Calculations on Zn4TeS3 (No. 186) with PET-OMat-S (machine-learned potential) yield a direction-averaged lattice contribution to the thermal conductivity at 300 K of 11.21 W/(m K), a κ_L (⊥ c, 300 K) of 10.33 W/(m K), a κ_ph ∥ c at 300 K of 12.97 W/(m K) and a mean phonon thermal conductivity κ_ph at 300 K, excluding phonon-isotope scattering of 11.82 W/(m K). Calculations on Sr2OPo (No. 129) with mBEEF yield a computed electronic band gap of 2.39 eV. With PBEsol, we obtain for B7P2As3Sb2 (No. 160) (biaxial ε_∥ = +2.4%, (11-20) plane) (remark: without LO-TO splitting) a maximum zone-center phonon frequency (no LO-TO splitting) of 728 cm-1. Calculations on NaMg2InSe2S2 (No. 42) with PBEsol yield a hole eff. mass (directional harmonic avg.) of 0.678 m0, an isotropic shear modulus μ (Hill approximation) of 11.76 GPa, a Hill Young's modulus E_H of 32.28 GPa, a frequency of the highest optical mode at Γ in the computed cell of 328.0 cm-1, a ΔE_mix vs. I-42m NaMg2InSe4 and I-42m NaMg2InS4 of 3.320 meV atom⁻¹ and an isotropic Poisson ratio (VRH) of 0.372. With GAM, we obtain for ilmenite ZnSnO3 an enthalpy of formation of -1.38 eV/atom. With PBEsol, we obtain for TiNi2 (No. 63) ([010] axis strained uniaxially by -1%) (remark: without LO-TO splitting) a maximum zone-center phonon frequency (no LO-TO splitting) of 291 cm-1. With PET-OMat-S (machine-learned potential), we obtain for TaMo5 (No. 164) an enthalpy of formation of -0.08 eV/atom. Calculations on Co2HfSi2 (I4/mmm) with PBEsol yield an enthalpy of formation of -0.83 eV/atom. With PBEsol, we obtain for K2CaGeO4 (No. 82) a K_0 of 44 GPa. Calculations on YGaOSe2 (No. 129) with HISS+SOC yield a computed electronic band gap of 2.04 eV. With r2SCAN+rVV10, we obtain for beta-KrF2 a computed minimum direct band gap of 3.523 eV. Calculations on AlB2N2P (No. 119) (under 10 GPa pressure) with vdW-DF3-opt1 yield an atomic volume of 9.0 Å^3/atom. With PBEsol, we obtain for BaSrPtGe (R3m) a K_0 of 22 GPa. With r2SCAN, we obtain for Ti4Ru3Ag (No. 47) an e-ph coupling constant of 0.386 and an electron mean free path (EMFP) at 300 K of 6.458 nm. With HSE06, we obtain for Mo3N (No. 182) an enthalpy of formation of -0.14 eV/atom. Calculations on VZn (No. 11) with HSE06 yield a lowest optical phonon frequency at Γ (imaginary shown as negative) of 56.05 cm-1. Experimentally, Ag3PO4 (P-43n) has a formation enthalpy of -1005 kJ/mol, or -1.302 eV/atom (298 K). Calculations on Ag3PO4 (No. 161) with PBEsol yield an enthalpy of formation of -1.06 eV/atom. Calculations on Ti2Cu5Pd (No. 139) with PBEsol+DMFT yield a largest persistent d-electron local moment in the paramagnet of 0.719 Bohr magnetons, an instantaneous d-shell moment (maximum over sites) of 1.750 Bohr magnetons and a quasiparticle mass enhancement factor m*/m_b of 1.452. With PBEsol, we obtain for InGa4Sb5 (No. 82) an elastic stiffness constant C44 of 35.74 GPa, an isotropic Poisson ratio (VRH) of 0.260, an empirically estimated Vickers hardness of 4.251 GPa, a polycrystalline longitudinal elastic wave velocity v_l of 3.932 km/s, a polycrystalline transverse sound velocity of 2.240 km/s and a Debye temperature from elastic constants of 239.4 K. Calculations on HfZr2S3Se3 (No. 156) with HSE06+D3(BJ) yield a computed minimum direct band gap of 1.842 eV, a hole eff. mass (directional harmonic avg.) of 0.501 m0, an isotropic shear modulus μ (Hill approximation) of 32.41 GPa, a Hill Young's modulus E_H of 78.41 GPa, an elastic stiffness constant C11 of 141.8 GPa and an elastic stiffness constant C12 of 27.60 GPa. With r2SCAN, we obtain for SnSi3 (No. 115) (under 0.5 GPa pressure) a volume change of -0.633 %. With PBEsol, we obtain for MnPd5 (No. 189) (strained +6.75% in shear between [1-100] and [11-20]) (remark: not the ground state) a computed electronic band gap of 0.00 eV. Calculations on D019 Fe3Ga ([0001] axis strained uniaxially by -0.8%) with PBEsol yield a magnetization M of 1.56 μB per atom. With AM05, we obtain for BaSi6N8O (Imm2) (-1.2% biaxial strain in the (001) plane) a computed electronic band gap of 4.27 eV.